First-principles data

- HgCd2Se3 (Cc): r²SCAN net magnetic moment μ 0.00 μB/atom
- Bi15NiV16O64 (I-4m2): r²SCAN net magnetic moment μ 0.01 μB/atom
- Ti2SiN (P6_3/mmc): GGA-PBEsol net magnetic moment μ 0.00 μB/atom
- Ru3Rh (Pmmn): r²SCAN net magnetic moment μ 0.00 μB/atom
- Mg3SeS2 (Cc): HSE net magnetic moment μ 0.00 μB/atom
- actinium mononitride (P6_3mc): r²SCAN net magnetic moment μ 0.00 μB/atom
- half-Heusler HfIrSb: r²SCAN net magnetic moment μ 0.00 μB/atom
- Ga15BAs12P4 (R3m): r2SCANh net magnetic moment μ 0.00 μB/atom
- BiAsSe3 (R3m): r2SCAN+rVV10 net magnetic moment μ 0.00 μB/atom
- Ag2SnTe2S (Cmc21): r2SCAN+rVV10 net magnetic moment μ 0.00 μB/atom
- Ca7PbNb16O32 (Cm): r2SCANh net magnetic moment μ 0.00 μB/atom
- Pd2SnAs (P2_1/c): r2SCAN+rVV10 net magnetic moment μ 0.00 μB/atom
- LaPtGe (I4_1md): r²SCAN net magnetic moment μ 0.00 μB/atom
- chalcopyrite ZnSiAs2 (I-42d): HSE06+D3 net magnetic moment μ 0.00 μB/atom
- Sc3IrC4 (C2/m): r²SCAN net magnetic moment μ 0.00 μB/atom
- TmCuS2 (Pnma): r²SCAN (remark: 4f moments left out) net magnetic moment μ 0.00 μB/atom
- antipovite (Cu5O2(PO4)2): r²SCAN net magnetic moment μ 0.00 μB/atom
- RbTlS4 (P1): r2SCAN+rVV10 net magnetic moment μ 0.00 μB/atom
- Ti3TaGa2N2 (P3m1): r²SCAN net magnetic moment μ 0.00 μB/atom
- MnSb7As24Te48 (Cm): r2SCAN+rVV10 (remark: the magnetic order is undecided) net magnetic moment μ 0.05 μB/atom
- α-zinc diphosphide: r²SCAN net magnetic moment μ 0.00 μB/atom
- barium cobalt orthosilicate (P6_3): HSEsol (remark: the magnetic order is undecided) net magnetic moment μ 0.00 μB/atom
- TiTa2C2 (C2/c): r²SCAN net magnetic moment μ 0.00 μB/atom
- Er2CuGe4O12 (P-1): r²SCAN (remark: 4f moments left out; the magnetic order is undecided) net magnetic moment μ 0.05 μB/atom